compound & case & theory & result \\
\hline
gaseous ReCp(CO)2(CNMe) & CNMe: methyl isocyanide & PBE0-D3(BJ) & shortest Re–C bond distance between the central atom and a ligand 1.898 Å; max. Re-C bond length (central atom to ligand) 2.310 Å; IAO charge on the central Re 0.57 e; QTAIM charge on the central Re 1.21 e \\
gaseous ReCp(CO)2(NMe3) & - & PBE0-D3(BJ) & shortest Re–C bond distance between the central atom and a ligand 1.880 Å; max. Re-C bond length (central atom to ligand) 2.325 Å; Re-N bond length (central atom to ligand) 2.239 Å; IAO charge on the central Re 0.56 e; QTAIM charge on the central Re 1.18 e \\
gaseous ReCp(C2Me2)(CO)2 & C2Me2: 2-butyne & PBE0-D3(BJ) & shortest Re–C bond distance between the central atom and a ligand 1.891 Å; max. Re-C bond length (central atom to ligand) 2.329 Å; IAO charge on the central Re 0.69 e; QTAIM charge on the central Re 1.24 e \\